Calculations on rhombohedral VCu$_3$S$_3$Te [R3m, rhombohedral] with r2SCAN yield a formation enthalpy of -0.63 eV atom⁻¹.

Calculations on monoclinic Co$_3$Fe$_2$Mn$_2$ [Cm, monoclinic] with MACE-MPA-0 (machine-learned potential) yield a formation enthalpy of 0.08 eV atom⁻¹.

Calculations on orthorhombic BiSb$_3$S$_3$Te$_3$ [Imm2, orthorhombic] with r2SCAN yield a formation enthalpy of 0.05 eV atom⁻¹.

Calculations on CuBS2 [P21] with r2SCAN yield a formation enthalpy of -0.40 eV atom⁻¹.

Calculations on tetragonal Cu$_3$PtMg$_4$ [P4/mmm, tetragonal] with r²SCAN-L yield a formation enthalpy of -0.30 eV atom⁻¹.

Calculations on monoclinic MnBGe [P2$_1$/m, monoclinic] with PBEsol yield a formation enthalpy of -0.17 eV atom⁻¹.

Calculations on YRh2Si2 [I4/mmm] with r2SCAN yield a formation enthalpy of -1.20 eV atom⁻¹.

Calculations on NbSeBr2 [C2] with r²SCAN+rVV10 (remark: doubtful: it includes the strain energy of another functional's geometry) yield a formation enthalpy of -1.05 eV atom⁻¹.

With HSE06, we obtain for tetragonal Ru$_2$TiTa [P4/mmm, tetragonal] (remark: doubtful: it includes the strain energy of another functional's geometry) a formation enthalpy of -0.75 eV atom⁻¹.

With PBEsol, we obtain for tetragonal Ag$_2$BaGeSi [I4mm, tetragonal] a formation enthalpy of -0.35 eV atom⁻¹.

With PET-OMAD-S (machine-learned potential), we obtain for hexagonal ordered Hf$_{0.5}$Zr$_{0.5}$CuGa [P$\bar{6}$m2, hexagonal] (P$\bar{6}$m2 ordered phase, 25% dissimilar pairs) a formation enthalpy of -0.46 eV atom⁻¹.

Calculations on tetragonal Gd$_2$SbO$_2$ [I4/mmm, tetragonal] with PBEsol yield a formation enthalpy of -2.77 eV atom⁻¹.

With PBEsol, we obtain for YPd4Cu2Cd [R-3m] a formation enthalpy of -0.41 eV atom⁻¹.

Calculations on ZrVNbSb [I4/mmm] with SevenNet-l3i5 (machine-learned potential) yield a formation enthalpy of -0.03 eV atom⁻¹.

With PBEsol, we obtain for tetragonal Pd$_3$MnTi$_4$ [P4/mmm, tetragonal] a formation enthalpy of -0.52 eV atom⁻¹.

With MS-B86bl, we obtain for rhombohedral In$_2$B$_2$N$_3$P [R3m, rhombohedral] (remark: doubtful: it includes the strain energy of another functional's geometry) a formation enthalpy of 0.18 eV atom⁻¹.

With r2SCAN, we obtain for rhombohedral Sr$_2$SbI [R$\bar{3}$m, rhombohedral] a formation enthalpy of -1.65 eV atom⁻¹.

With rev-vdW-DF2, we obtain for monoclinic AgS$_2$O$_5$ [C2/c, monoclinic] a formation enthalpy of -0.99 eV atom⁻¹.

Calculations on Mg2Sc3AlO8 [R-3m] with r2SCAN yield a formation enthalpy of -3.49 eV atom⁻¹.

Calculations on trigonal PdGe$_4$ [P3$_1$21, trigonal] with PET-OMat-S (machine-learned potential) yield a formation enthalpy of -0.06 eV atom⁻¹.

With revTPSS, we obtain for monoclinic PtV$_2$Nb$_2$ [Pm, monoclinic] (Pm ordered phase, 55% dissimilar pairs) (remark: doubtful: it includes the strain energy of another functional's geometry) a formation enthalpy of -0.16 eV atom⁻¹.

With vdW-DF-cx, we obtain for rhombohedral Al$_5$N$_2$As$_2$Sb [R3m, rhombohedral] (remark: doubtful: it includes the strain energy of another functional's geometry) a formation enthalpy of -0.39 eV atom⁻¹.

With r2SCAN, we obtain for trigonal PbTlSbBr$_6$ [P312, trigonal] a formation enthalpy of -0.99 eV atom⁻¹.

With HSE06, we obtain for Zn2SbFe3O8 [R-3m] a formation enthalpy of -1.57 eV atom⁻¹.